An N atom (in C4H12NSi; bonded to 2 C and Si) of the adsorbed product of the step N-H* + SiH2(NEt2)2 → N-SiH2(NEt2)* + HNEt2 on (0001) face of beta-Si3N4 bearing 6.0 NH2 and 6.0 NH species per square nanometre (coverage 0.67 per nm²) was studied in PBEsol ΔSCF on r2SCAN+rVV10 geometries (remark: not checked against measurements; the product may have lower forms), where its core-level N 1s binding-energy shift (relative to N bonded to 2 C and Si in gaseous SiH2(NEt2)2) equals -1.04 eV.

Within r2SCAN ΔSCF on r2SCAN+rVV10 geometries, an N atom (in C2H6N; bonded to 2 C, and to Si of the surface) of the adsorbed product of the step SiMe3(NMe2) → SiMe3* + NMe2* on clean (100) surface of silicon with p(2×2) ordering of buckled dimers (coverage 0.85 per nm²) (remark: not checked against measurements; the product may have lower forms) is found to have a core-level N 1s binding-energy shift (relative to N bonded to 2 C and Si in gaseous SiMe3(NMe2)) of -0.64 eV, an initial-state part of the N 1s shift (relative to N bonded to 2 C and Si in gaseous SiMe3(NMe2)) of 1.35 eV and a final-state (screening) part of the N 1s shift (relative to N bonded to 2 C and Si in gaseous SiMe3(NMe2)) of -1.99 eV.

An N atom (bonded to 2 C and Si) of intact adsorbed SiH3(NiPr2) on HfO2 (amorphous, 6.7 surface OH per nm²) (coverage 0.84 per nm²) was studied in r2SCAN ΔSCF on r2SCAN+rVV10 geometries (remark: not checked against measurements; one small patch, and a learned potential made the glass), where its core-level N 1s binding-energy shift (relative to N bonded to 2 C and Si in gaseous SiH3(NiPr2)) equals -0.66 eV, its initial-state part of the N 1s shift (relative to N bonded to 2 C and Si in gaseous SiH3(NiPr2)) equals 0.41 eV and its final-state (screening) part of the N 1s shift (relative to N bonded to 2 C and Si in gaseous SiH3(NiPr2)) equals -1.07 eV.

Within PBEsol ΔSCF on r2SCAN+rVV10 geometries, an N atom (in C2H7NSi; bonded to 2 C and Si) of the adsorbed product of the step O-H* + O-SiH(NMe2)2* → (O)2SiH(NMe2)* + HNMe2 (earlier: SiH(NMe2)3 binds at O-H and loses NMe2 as HNMe2) on SiO2 (amorphous, 4.1 surface OH per nm²) (coverage 0.69 per nm²) (remark: not checked against measurements; one small patch, and a learned potential made the glass; the surface is metastable, as it has a lower form; the product may have lower forms) is found to have a core-level N 1s binding-energy shift (relative to N bonded to 2 C and Si in gaseous SiH(NMe2)3) of 0.58 eV.

An N atom (bonded to 2 C and Hf; one of 2 alike) of intact adsorbed Hf(NMe2)4 on O(2×2)/Ru(0001) surface with hcp-site O at 1/4 ML coverage (coverage 0.99 per nm²) was studied in RPBE ΔSCF on r2SCAN+rVV10 geometries (remark: not checked against measurements), where its core-level N 1s binding-energy shift (relative to N bonded to 2 C and Hf in gaseous Hf(NMe2)4, after adding the adsorbate-free surface's work function) equals -0.25 eV.